DFT results

compound; space group; system; method; result
(110) Y3ScIr4 surface; P4/mmm; 4.6 Å film; DFT (r2SCAN); E_surf 1.43 J/m^2
LaY5Bi6; C2/m; Ge_Bi center (site 2 of 2), 1 in 18; PET-OMat-S (machine-learned potential); energy of substitution 0.39 eV